We ran HSEsol on Ni substituting for Pd in CaPdPtGe2 (I-4m2) (1 in 5) and found that its average DOS within approximately ±0.4 eV of the Fermi level is 0.388 states/eV per atom.
When tetragonal Ag2Y8Cd5Mg (No. 139) is calculated with PBEsol, the average DOS within approximately ±0.4 eV of the Fermi level is 0.940 states/eV per atom and the alloy formation enthalpy from the P4/mmm parent compounds Mg3Y4Ag and Cd3Y4Ag is -1.392 meV/atom.